Relaxed structures from a DFT study of randomly placed S atoms on Si sites in TiSi2 (Fddd); 6.2 per 100 lattice sites, or 9% of the Si sites

They can include metastable forms, forms that only their symmetry keeps from distorting, and reference structures, such as a clean host or a free molecule. Many lattices were held, and may come from another functional. Learned potentials proposed many of the starting structures, and made any amorphous part.

A periodic cell (13 S, 127 Si and 70 Ti atoms), relaxed in PBEsol with the lattice free:
210
Lattice="-4.7502 -12.2714 4.2667 4.7246 4.0828 12.749 -11.8681 8.1781 4.2667" pbc="T T T"
Si -1.188 -3.387 2.134
Ti -3.573 -2.046 2.135
Si -1.178 -0.695 2.103
Si -3.58 0.71 2.134
Si -4.754 -10.971 4.235
Si -2.365 -6.839 4.225
Si -2.31 -1.345 4.174
Ti 0.003 0.018 4.24
Si -7.133 1.303 4.24
Si -2.382 1.346 4.21
Si -4.683 2.773 4.181
Si -9.539 5.433 4.217
Ti -4.71 -8.202 4.343
Si -4.727 -5.439 4.255
Ti -7.23 -4.089 4.272
Ti -2.371 -4.083 4.258
Si -4.739 -2.81 4.254
Si -7.01 -1.284 4.273
Ti -4.715 -0.003 4.342
Si -9.493 2.738 4.277
Ti -7.086 4.057 4.335
Ti -8.356 -6.108 6.324
Ti -10.637 -2.083 6.301
Si -10.707 0.671 6.333
Si -1.187 0.772 6.3
Si -8.438 4.84 6.305
Ti -5.873 -10.187 6.393
Si -8.305 -8.876 6.357
S -3.574 -8.917 6.418
Si -10.712 -7.473 6.44
Si -6.014 -7.415 6.411
Ti -3.566 -6.219 6.387
Si -5.931 -4.8 6.355
Si -1.197 -4.773 6.387
Si -3.562 -3.458 6.379
Ti -5.893 -2.052 6.402
Ti -1.243 -2.012 6.379
S -3.549 -0.79 6.377
Si -13.044 -0.7 6.404
Si -8.251 -0.713 6.385
Si -6.011 0.719 6.418
Ti -13.042 2.042 6.395
Ti -3.621 2.013 6.382
Ti -8.25 2.094 6.385
Ti 1.198 2.057 6.445
S -5.943 3.26 6.392
Si -10.693 3.35 6.42
Si -1.254 3.422 6.395
Si -3.532 4.879 6.396
Ti -10.685 6.119 6.396
Si -8.402 7.415 6.406
Si -10.745 -4.833 6.523
Si -8.248 -3.359 6.531
Ti -5.976 6.17 6.454
Si -11.925 -2.803 8.39
Si -9.445 -1.315 8.418
Ti -2.37 0.016 8.432
Si -9.551 1.318 8.383
Ti -4.838 4.101 8.449
Ti -7.145 -8.179 8.523
Ti -2.38 -8.211 8.508
Si -9.504 -6.822 8.541
Si -4.784 -6.832 8.523
Si -7.126 -5.424 8.47
Si -2.384 -5.436 8.509
Ti -14.24 -4.072 8.514
Ti -4.76 -4.08 8.503
Si -2.382 -2.818 8.518
Si -4.764 -1.36 8.532
Si -0.033 -1.4 8.497
Si -14.187 -1.329 8.489
S -0.011 1.304 8.502
Si -11.879 2.746 8.549
Si -2.486 2.804 8.483
Ti -0.024 4.022 8.514
Ti -9.446 4.11 8.526
S -7.115 5.32 8.495
Si -11.874 5.409 8.523
Si -2.354 5.436 8.544
Si -9.579 6.886 8.546
Si -4.819 -9.515 8.621
Si -11.926 -5.447 8.57
Ti -9.541 -4.046 8.631
Si -7.108 -2.747 8.59
Ti -11.826 -0.04 8.573
Ti -7.157 0.01 8.594
Si -4.771 1.275 8.557
Si -7.186 2.761 8.578
Si 2.36 2.828 8.598
Ti -1.208 -6.217 10.625
Ti -5.955 -6.132 10.639
Si -8.196 -4.797 10.623
Si -3.563 -4.807 10.633
Si -15.443 -3.433 10.632
Si -1.196 -3.387 10.632
Ti -3.574 -2.059 10.629
Ti 1.159 -2.04 10.615
Si -5.828 -0.764 10.607
Si -1.204 -0.75 10.615
S -10.713 -0.723 10.647
Si -13.064 0.83 10.647
S -8.266 0.805 10.649
Ti -10.625 1.923 10.64
Ti -6.002 1.98 10.649
Ti -1.2 2.027 10.556
Si -3.564 3.366 10.613
Si -10.695 4.784 10.632
Si -1.193 4.794 10.645
Ti -8.231 6.121 10.562
Ti -3.629 6.156 10.646
S -5.951 7.33 10.641
Si -8.386 8.867 10.624
Si -3.656 -7.412 10.65
S -10.718 -3.436 10.677
Si -5.895 -3.404 10.654
Ti -12.976 -2.028 10.654
Ti -8.374 -2.001 10.712
Si -3.54 0.705 10.651
Si 1.229 0.692 10.724
Si -8.352 3.401 10.685
Si 1.162 3.393 10.673
Si -5.854 4.711 10.723
Si -10.72 7.418 10.653
Si -9.348 -5.388 12.71
Si -2.357 -1.352 12.717
Ti -9.46 -0.037 12.67
Si -4.737 2.771 12.749
Si -9.516 5.418 12.736
Ti -4.813 8.141 12.692
Si -2.41 -6.833 12.78
Si -4.76 -5.43 12.769
Si -0.031 -5.431 12.752
Ti -11.817 -4.115 12.79
Ti -2.38 -4.098 12.765
Ti -7.129 -3.999 12.779
Si -14.266 -2.818 12.758
Si -4.676 -2.813 12.793
Si -0.012 -2.768 12.758
Si -11.878 -1.267 12.799
S -7.106 -1.257 12.777
Ti -4.821 -0.023 12.773
Ti -0.035 -0.003 12.767
Si -2.381 1.339 12.776
Si -11.869 1.365 12.767
Si -7.097 1.423 12.833
Si 2.37 1.353 12.792
Si -0.031 2.748 12.753
Si -9.533 2.806 12.788
Ti -11.876 4.092 12.765
Ti -7.147 4.101 12.761
Ti -2.395 4.087 12.761
Ti 2.353 4.095 12.755
Si -4.741 5.392 12.819
Si -0.024 5.439 12.762
Si -7.222 6.843 12.825
Si -2.392 6.832 12.756
Ti -9.57 8.228 12.767
Si -7.171 9.462 12.784
Si -9.511 -2.831 12.853
Si -3.507 -0.741 14.784
Si -1.209 -7.472 14.871
Ti -3.583 -6.146 14.9
Si -5.953 -4.801 14.9
Si -1.189 -4.813 14.905
Si -3.533 -3.416 14.892
Si 1.155 -3.387 14.886
Si -8.28 -3.327 14.929
Ti -10.751 -2.065 14.913
Ti -5.966 -1.998 14.896
Ti -1.205 -2.042 14.88
S -13.093 -0.76 14.889
Si 1.167 -0.715 14.878
Si -1.211 0.714 14.913
Si -10.635 0.774 14.851
Si -5.985 0.788 14.879
Ti -8.334 2.033 14.892
Si -10.719 3.389 14.906
Si -5.982 3.394 14.861
Si -1.18 3.389 14.886
Si -8.342 4.807 14.887
Si -3.576 4.786 14.906
Ti -5.962 6.143 14.892
Ti -1.214 6.136 14.883
Si -8.355 7.464 14.912
Si -3.587 7.468 14.891
Si -5.963 8.877 14.872
Ti -8.329 10.205 14.909
Si -8.399 -0.705 14.981
Ti -3.6 2.025 14.959
Ti -11.914 -0.024 16.935
Si -2.385 -5.446 17.021
Ti -4.781 -4.005 17.015
Si -2.318 -2.812 16.998
Si -9.561 -1.373 17.044
S -4.782 -1.382 16.993
Ti -7.037 -0.018 17.033
Si -9.524 1.34 17.008
S -4.751 1.362 17.011
Si -7.219 2.805 17.009
Ti -4.76 3.981 17
Ti -9.519 4.082 17.025
Si -7.15 5.433 16.999
Si -9.529 6.836 17.029
Ti -7.14 8.165 17.02
Si -7.139 10.928 17.014
Si -7.211 -2.825 17.053
Si -10.733 -0.715 19.131
Si -8.366 0.685 19.083
Ti -10.696 2.038 19.144
Ti -8.337 -2.038 19.153

A periodic cell (13 S, 127 Si and 70 Ti atoms), relaxed in PBEsol with the lattice free:
210
Lattice="-11.8512 -4.0859 -0.0051 2.3773 -12.2679 8.5095 -2.3642 8.1702 12.7483" pbc="T T T"
Ti -3.594 -2.024 2.018
Ti -10.665 -6.129 2.123
Si -8.292 -4.795 2.134
Si -5.957 -3.397 2.074
Ti -8.291 -2.051 2.131
Si -1.179 -0.704 2.075
Si -10.64 -3.392 2.155
Si -1.176 -3.414 2.185
Si -6.008 -0.699 2.191
Si -4.801 -2.735 4.148
Si -4.828 -5.356 4.211
Ti -11.866 -4.094 4.243
Si -0.013 -2.712 4.236
Si -11.873 -1.344 4.232
Si -2.359 -1.322 4.154
Ti -4.741 -0.015 4.233
Ti -9.419 -8.209 4.274
S -2.345 -6.864 4.257
Si -7.136 -6.773 4.273
Si -9.472 -5.413 4.259
Si 0.09 -5.356 4.269
Ti -7.112 -4.06 4.25
Ti -2.407 -4.136 4.319
Si -9.488 -2.743 4.265
Si -7.122 -1.334 4.293
Si -2.381 1.318 4.276
Si -3.529 -8.926 6.294
Si -10.728 -7.462 6.295
Ti -3.52 -6.1 6.29
Si -10.661 -4.775 6.333
S -3.527 -3.31 6.334
Ti -1.239 -2.073 6.346
Si -3.455 -0.665 6.272
Si -5.996 0.748 6.257
Si -8.326 -11.585 6.408
Ti -10.652 -10.21 6.396
Ti -5.907 -10.21 6.438
Si 1.196 -8.852 6.362
Si -5.906 -7.389 6.374
Si -1.101 -4.867 6.413
Si -5.99 -4.834 6.37
Si -8.323 -3.397 6.374
Ti -10.66 -1.968 6.376
Ti -5.836 -2.032 6.431
Si -8.226 -0.774 6.415
S -10.671 0.746 6.366
Si -1.163 0.726 6.406
Si -1.254 3.329 6.354
Si -8.337 -8.944 6.466
Si -1.128 -7.482 6.469
Ti -8.316 -6.169 6.459
Ti -3.59 2.027 6.456
Ti -0.011 -12.294 8.433
Si -11.863 -5.354 8.401
Ti -4.685 -3.974 8.42
Ti -11.804 0.018 8.425
Si -7.099 -13.615 8.502
S -2.36 -13.551 8.483
Ti -9.485 -12.308 8.514
Ti -4.697 -12.255 8.498
Si -7.175 -11.01 8.516
Si -2.282 -10.937 8.486
Si 0 -9.471 8.511
S -4.742 -9.423 8.498
Ti -7.09 -8.175 8.509
Ti -2.432 -8.212 8.495
S -9.479 -6.886 8.529
Si -4.705 -6.776 8.475
Si 0.014 -6.84 8.54
Si -7.025 -5.367 8.526
Si -2.358 -5.434 8.506
Ti -9.475 -4.176 8.503
Ti 0.072 -4.055 8.52
Si -7.17 -2.795 8.492
Si -11.8 -2.74 8.49
Si -9.453 -1.337 8.528
S -4.688 -1.34 8.485
Ti -6.983 0.002 8.489
S -4.741 1.398 8.5
Si -7.197 2.825 8.457
Si -2.256 2.792 8.524
Si -9.409 -15.026 8.597
Si -9.497 -9.601 8.551
Si -2.218 -2.866 8.556
Ti -2.419 -0.032 8.562
Si -9.411 1.337 8.561
Ti -4.761 4.028 8.569
Ti -3.584 -10.221 10.538
Ti -5.874 2.088 10.534
Si -8.281 -12.994 10.647
Si -5.966 -11.572 10.638
Si -1.16 -11.526 10.631
Ti -8.284 -10.219 10.636
Ti 1.179 -10.228 10.641
Si -1.202 -8.899 10.617
Si 1.169 -7.503 10.622
Si -3.548 -7.419 10.641
Ti -5.916 -6.164 10.618
Ti -10.685 -6.121 10.558
Ti -1.189 -6.145 10.634
Si -3.568 -4.803 10.605
Si -5.929 -3.389 10.616
Si -10.577 -3.323 10.617
Ti -8.274 -2.036 10.631
Ti -3.516 -1.988 10.556
S -1.184 -0.758 10.62
Si -10.66 -0.716 10.632
Si -13.015 0.689 10.611
Si -8.259 0.689 10.618
Ti -1.159 1.95 10.647
Ti -10.651 2.025 10.622
Si -8.366 3.332 10.634
S -5.896 4.848 10.593
Ti -3.59 6.155 10.608
Si -10.663 -8.946 10.667
Si -5.965 -8.907 10.684
Si -8.246 -7.482 10.692
Si -8.267 -4.805 10.651
Si -1.136 -3.458 10.661
Si -5.941 -0.737 10.673
Si -3.558 0.792 10.715
Si -3.432 3.334 10.651
Si -9.541 -10.93 12.689
Si -4.768 -10.916 12.705
Si -2.38 -9.524 12.74
Si -9.491 -5.423 12.742
Si -4.741 -5.425 12.741
Ti -11.87 -4.118 12.685
Ti -2.366 -4.092 12.747
Si -4.735 -2.779 12.729
Si -7.07 -1.336 12.714
Si -11.847 1.308 12.738
Si -7.055 1.371 12.671
Ti -7.052 4.174 12.661
Si -9.542 5.36 12.725
Si -2.327 6.826 12.735
Ti -7.132 -12.25 12.841
Si -7.128 -9.476 12.765
Ti -9.482 -8.189 12.771
Ti -4.737 -8.181 12.751
Ti -0.015 -8.186 12.757
Si -2.365 -6.864 12.761
Si -7.098 -6.82 12.772
Si -0.013 -5.434 12.783
Ti -7.106 -4.071 12.754
Si -9.478 -2.803 12.765
Si 0.03 -2.801 12.765
Si -11.811 -1.358 12.779
Si -2.423 -1.363 12.804
Ti -9.445 -0.006 12.779
Ti -4.733 -0.017 12.759
Si -2.362 1.339 12.824
Si -9.475 2.727 12.763
Si -4.705 2.753 12.765
Ti -11.844 4.072 12.753
Ti -2.34 4.071 12.781
Si -4.577 5.372 12.813
Si -3.574 -3.405 14.843
S -8.254 -0.732 14.755
Si -5.906 0.774 14.827
Si -5.949 3.39 14.838
Ti -10.623 -10.263 14.884
Ti -5.968 -10.265 14.871
Si -3.569 -8.887 14.863
Si -8.302 -8.826 14.886
Si -10.673 -7.468 14.904
Si -5.944 -7.49 14.852
Si -1.198 -7.475 14.911
Ti -8.306 -6.138 14.886
Ti -3.558 -6.135 14.863
Si -10.656 -4.801 14.868
Si -5.928 -4.821 14.873
Si -1.168 -4.801 14.882
Si -8.282 -3.453 14.88
Ti -1.173 -2.051 14.869
Ti -5.967 -2.008 14.867
Si -12.985 -0.711 14.887
Si -3.553 -0.748 14.883
Si -1.178 0.681 14.882
Si -10.716 0.782 14.875
Ti -8.277 1.945 14.855
Ti -10.548 -1.976 14.967
Ti -3.573 2.025 14.96
Si -4.804 -6.837 16.931
Si -2.356 -5.418 16.945
Si -2.419 -2.768 16.92
Ti -7.184 -0.052 16.942
Si -9.466 -9.483 17.007
Ti -7.11 -8.184 17.004
Si -9.495 -6.837 17.013
Si 0.013 -6.839 17.013
Si -11.837 -5.402 16.984
Si -7.124 -5.43 17.033
Ti -4.739 -4.111 16.993
Ti -9.474 -4.018 17.028
Si -7.062 -2.857 17.009
Si -11.906 -2.817 17.001
Si -4.752 -1.404 16.977
Ti -2.419 0.015 17.012
Ti -0.029 -4.075 17.086
S -9.491 -1.307 17.179
Si -3.541 -4.806 19.04
Si -10.586 -8.96 19.128
Si -8.31 -7.477 19.115
Ti -10.714 -6.187 19.135
Si -8.289 -4.802 19.144
Si -5.896 -3.337 19.111
S -1.173 -3.326 19.147
Ti -3.507 -2.067 19.108
Ti -5.852 -6.155 19.182

A periodic cell (13 S, 127 Si and 70 Ti atoms), relaxed in PBEsol with the lattice free:
210
Lattice="-11.8483 0.0064 -4.2288 -2.3841 -12.2753 8.517 -2.399 8.1735 12.7566" pbc="T T T"
Ti -10.628 -2.069 -2.185
Si -10.694 0.703 -2.14
Si -8.4 -0.75 -2.005
Si -11.797 -5.426 -0.048
Ti -9.488 -4.094 0.029
Si -11.813 -2.747 -0.032
Si -7.072 -2.729 0.03
Si -4.724 -1.353 -0.015
Ti -11.85 0.003 0.019
Ti -2.372 -0.007 -0.003
Ti -7.077 0.097 -0.047
Si -9.547 1.263 0.009
Si -9.516 -1.374 0.051
S -12.983 -4.815 2.028
Si -8.293 -4.794 2.15
Si -5.924 -3.386 2.142
Ti -13.029 -2.138 2.132
Ti -3.555 -2.051 2.128
Si -10.642 -0.68 2.142
Si -5.91 -0.698 2.087
Si -1.193 -0.711 2.137
Ti -5.97 2.053 2.06
Si -13.042 3.372 2.143
Si -13.05 -7.531 2.178
Ti -10.722 -6.106 2.15
Si -10.622 -3.326 2.174
Ti -8.301 -2.06 2.152
Si -13.041 0.708 2.158
Si -8.314 0.705 2.158
Si -3.51 0.67 2.165
Ti -10.654 2.047 2.166
Si -4.758 -2.751 4.248
Si -11.799 -1.323 4.185
Si -7.049 -1.319 4.175
Si -2.351 1.337 4.25
Si -4.752 2.724 4.216
Si -11.889 -9.495 4.303
Ti -9.459 -8.201 4.27
Si -11.827 -6.914 4.295
Si -7.128 -6.767 4.262
Si -9.5 -5.423 4.251
Si -4.724 -5.42 4.288
Ti -11.999 -4.132 4.283
Ti -7.125 -4.062 4.277
Ti -2.347 -4.095 4.287
Si -9.484 -2.782 4.3
Si -2.359 -1.352 4.256
Ti -4.746 -0.007 4.258
Si -11.851 1.342 4.254
Si -7.1 1.337 4.255
Si -9.483 2.743 4.343
Ti -11.855 4.088 4.276
Ti -9.454 -0.03 4.355
Ti -6.018 -10.23 6.32
Si -5.874 3.39 6.3
Si -13.113 4.79 6.314
S -8.318 -11.449 6.405
Si -12.98 -8.952 6.44
Si -3.563 -8.88 6.398
Si -8.32 -8.818 6.387
Si -10.692 -7.428 6.399
Si -5.963 -7.443 6.366
Ti -13.102 -6.075 6.384
Ti -8.316 -6.138 6.391
Si -10.631 -4.861 6.383
Si -5.93 -4.803 6.397
S -13.06 -3.395 6.389
Si -8.321 -3.428 6.399
Si -3.656 -3.322 6.356
Ti -10.755 -2.027 6.399
Ti -5.996 -2.005 6.386
S -13.062 -0.665 6.414
S -8.275 -0.745 6.428
Si -3.518 -0.701 6.372
Si -10.675 0.821 6.395
Si -5.858 0.776 6.377
Ti -13.054 1.983 6.408
Ti -3.552 2.048 6.367
Si -10.673 3.383 6.41
Si -8.306 4.85 6.387
Ti -10.61 -10.237 6.465
Ti -3.473 -6.068 6.464
Ti -8.265 2.001 6.495
Ti -10.679 6.141 6.52
Si -4.887 -6.907 8.437
Si -2.462 -2.725 8.43
Si -2.403 -10.908 8.517
S -9.502 -9.451 8.54
Si -4.766 -9.519 8.474
Ti -11.81 -8.227 8.544
Ti -7.181 -8.224 8.513
Si -9.497 -6.791 8.53
Si -11.839 -5.417 8.537
Si -7.137 -5.417 8.537
Ti -14.199 -4.08 8.462
Ti -9.503 -4.077 8.522
Ti -4.724 -4.122 8.528
Si -7.133 -2.837 8.502
Si -4.724 -1.329 8.457
Ti -11.902 -0.06 8.46
Ti -7.127 0.005 8.52
Si -4.67 1.285 8.489
Si -11.869 2.681 8.52
S -7.125 2.824 8.522
Si -2.377 2.755 8.513
Ti -14.187 4.129 8.515
Ti -9.505 4.132 8.531
Ti -4.811 4.06 8.502
S -11.915 5.334 8.516
Si -7.078 5.422 8.523
Si -2.404 5.438 8.471
S -9.484 6.974 8.527
Si -6.983 -10.995 8.582
Si -14.211 -9.522 8.567
Ti -2.426 -8.108 8.605
Si -14.165 -6.842 8.592
S -2.487 -5.405 8.64
Si -11.815 -2.815 8.621
Si -14.334 -1.314 8.625
Si -9.551 -1.35 8.581
Ti -2.359 -0.033 8.587
Si -14.267 1.338 8.562
Si -9.579 1.271 8.558
Ti -3.566 -10.159 10.642
Si -6.022 -8.972 10.618
Ti -5.898 -6.189 10.647
Si -5.985 -3.423 10.617
Ti -8.261 -2.022 10.635
Ti -3.529 -2.035 10.631
S -5.967 -0.777 10.602
Ti -5.987 2.018 10.558
Si -13.046 3.332 10.634
Si -3.597 3.404 10.633
Ti -3.58 6.125 10.62
Ti -8.362 6.194 10.572
Si -5.896 7.415 10.605
Si -13.039 -7.483 10.683
Si -8.316 -7.435 10.665
S -3.596 -7.443 10.682
Ti -10.685 -6.156 10.662
Si -13.063 -4.816 10.662
Si -8.327 -4.811 10.655
Si -3.729 -4.768 10.735
Si -10.664 -3.408 10.69
Ti -13.064 -2.051 10.669
Si -10.719 -0.712 10.671
Si -13.064 0.702 10.657
Si -8.388 0.771 10.664
Si -3.592 0.835 10.654
Ti -10.694 2.059 10.66
Si -8.371 3.385 10.701
Si -10.655 4.804 10.725
Si -5.944 4.823 10.661
Si -10.755 -8.907 10.764
Ti -4.728 -8.182 12.702
Ti -4.809 -0.043 12.683
Si -4.788 2.736 12.745
Si -2.47 6.897 12.748
Ti -9.507 -8.168 12.788
Si -7.124 -6.86 12.767
Si -11.888 -6.846 12.812
Si -14.237 -5.435 12.811
Si -9.485 -5.435 12.764
Si -4.804 -5.443 12.834
Ti -11.875 -4.096 12.788
Ti -7.137 -4.077 12.77
Si -14.273 -2.753 12.768
Si -9.51 -2.759 12.787
Si -4.77 -2.825 12.75
Si -11.881 -1.352 12.809
Si -7.178 -1.342 12.815
Ti -14.262 0.007 12.799
Ti -9.511 -0.005 12.777
Si -11.882 1.308 12.795
Si -7.144 1.323 12.776
Si -9.516 2.749 12.806
Ti -7.131 4.08 12.769
Si -4.76 5.411 12.764
Si -10.624 -4.801 14.848
Si -8.286 -0.708 14.847
Si -5.934 -7.487 14.886
Ti -8.326 -6.164 14.9
Ti -3.564 -6.16 14.897
Si -15.456 -4.808 14.905
Si -5.969 -4.807 14.899
Si -13.125 -3.386 14.852
Si -8.314 -3.378 14.918
Si -3.57 -3.4 14.867
Ti -15.453 -2.055 14.921
Ti -5.96 -2.065 14.893
Si -13.069 -0.727 14.921
Si -3.633 -0.712 14.913
Si -5.955 0.712 14.897
Si -10.701 0.751 14.89
Ti -8.319 2.026 14.912
Ti -3.601 2.032 14.886
Si -5.951 3.364 14.902
Si -3.577 4.783 14.869
Ti -10.674 -2.038 14.974
Si -12.066 -2.733 16.947
Si -7.133 -5.45 17.003
Ti -14.221 -4.196 17.038
Ti -4.773 -4.107 17.014
Si -7.087 -2.819 17.032
S -9.54 -1.269 17.022
Si -4.791 -1.348 17.029
Ti -7.197 -0.047 17.028
Si -4.787 1.285 17.025
Ti -9.611 -4.033 17.097
Si -5.95 -3.392 19.156
